DFT results

Crystal	Symmetry	Functional	Energy relative to the composition-weighted average of Mg₂SSe and Zn₂SSe in their I-42d forms [meV atom⁻¹]
ordered Mg₀.₅Zn₀.₅S₀.₅Se₀.₅	Cc	PET-OMAD-S (machine-learned potential)	9.600